Q: What does HSE06 give for ordered CdSe₀.₆Te₀.₄ [Imm2] (+1.6% biaxial strain in the (010) plane) (remark: without LO-TO splitting)?
A: The highest zone-center phonon frequency is 185 cm⁻¹.